DFT (PBEsol) gives Cr$_3$GaN (Cmcm, #63) (on the lattice of Ti3GaN) (remark: doubtful) a net magnetization of 0.3 μ_B/atom.
HSE12s gives CaPdGe (P2$_1$/c, #14) a computed E$_{gap}$ of 0.0 eV.
DFT (PBEsol) gives Pb$_2$MgZnS$_4$ (Pmmm, #47) (on the lattice of Pb2MgZnSe4) a density of states N(E) averaged over approximately E$_F$ ± 0.2 eV of 0.145 states/eV per atom.
hybrid DFT (HSE06) predicts that V$_3$Rh$_2$Pt (P4/mmm, #123) has an enthalpy of formation of -0.5 eV atom⁻¹.